r2SCAN+rVV10 run on a-TiO2 with an OH site density of 4.1 sites/nm², reaction C5H13O3Si* + H2O → C5H14O3Si + OH* at a full inhibitor layer of trimethoxy(propyl)silane (bound by Si(nPr)(OMe)3 + H* → SiC5H13O2* + CH4O; 2.0 per nm²), simulation cell cross-section 1.46 nm² (remark: one patch of a glass that a learned potential made; the reference surface relaxed to a lower form) finished: H–O separation at the saddle point for the bond that forms = 1.07 Å, O–Ti separation at the saddle point for the bond that forms = 2.00 Å, dTS(O–H) of the bond cleaved in the reaction = 1.45 Å, shorter of the two scissile oxygen–titanium bond distances at the transition state = 2.17 Å, oxygen–titanium distance in the transition state for the longer of the two such bonds broken in the reaction = 2.29 Å, lower bound on the magnitude of the imaginary vibrational frequency at the transition state = 248 cm-1